Pt3Tl2SeS [R3m] was studied in r2SCAN meta-GGA (remark: doubtful: it relaxed to a cell whose proportions differ from the given one's by over 8%), where its formation energy equals -0.30 eV per atom. ScZr4TiSi4 [P4/m] was studied in HSE06 hybrid DFT, where its formation energy equals -0.92 eV per atom. Within PET-OMat-S (machine-learned potential), WFe2Zn [P4/mmm] (remark: doubtful: it relaxed to a cell whose proportions differ from the given one's by over 8%) is found to have a formation energy of 0.14 eV per atom. Within optB88-vdW, CoCu [Pm-3m] is found to have a formation energy of 0.26 eV per atom. Within r²SCAN+D3(BJ), Zr3S5Se [P3m1] is found to have a formation energy of -1.61 eV per atom. Fe2S2ClI [Pmm2] was studied in HSE06 hybrid DFT (remark: doubtful: it includes the strain energy of another functional's geometry), where its formation energy equals -0.30 eV per atom. Ni2SiSe4 [Fd-3m] was studied in DFT-LDA, where its formation energy equals -0.16 eV per atom. AuAg3 [Pmm2] was studied in PET-OMAD-S (machine-learned potential), where its formation energy equals -0.03 eV per atom. Fe5Pt2PdNi2 [P4/mmm] was studied in r2SCAN meta-GGA (remark: doubtful: it includes the strain energy of another functional's geometry), where its formation energy equals -0.16 eV per atom. Within r2SCAN meta-GGA, Pd3ZrSSe4 [P3m1] (remark: doubtful: it includes the strain energy of another functional's geometry) is found to have a formation energy of -0.56 eV per atom. Zr2VCu3 [P4/mmm] was studied in r²SCAN+rVV10 (remark: doubtful: the cells may be in different spin or electronic states, so their differences needn't come from the stated change), where its formation energy equals 0.05 eV per atom. Within OFR2, PdFe8Pt3 [P2/m] (remark: doubtful: it includes the strain energy of another functional's geometry) is found to have a formation energy of -0.08 eV per atom.